Calculated properties

gaseous ScCl3(py)⁺, doublet, cation of: trichloro(pyridine)scandium | ωB97X-D3(BJ) | largest Cl-Sc-N angle: 111 degrees